| crystal | case | method | r(O-Ni) at the TS, bond formed [Å] | r(H-Cl) at the TS, bond formed [Å] | H-O separation at the saddle point (bond broken in the reaction) [Å] | Cl-Ni interatomic distance at the saddle point, shorter of two bonds the reaction breaks [Å] | Cl-Ni distance at the transition state, a bond that the reaction breaks, longer of two [Å] | ν_imag of the transition state (lower bound) [cm⁻¹] |
|---|---|---|---|---|---|---|---|---|
| NiCl2(10-14) | ligand transfer Cl* + CF3COOH → CF3COO* + HCl, which hands CF3COO to a top Ni atom (originally bonded to 5 Cl), 1.44 nm² cell | r²SCAN+rVV10 | 2.01 | 1.32 | 1.82 | 2.57 | 2.71 | 209 |